DFT results

crystal & space group & case & theory & dNN(Pt–N) at q = -3 [angstrom] & Pt dopant offset from the lattice site at q = -3 [angstrom] \\
\hline
GaAl7N8 & Cm & Pt on Ga's site, an ordered alloy & DD-RSH-CAM & 2.08 & 0.59 \\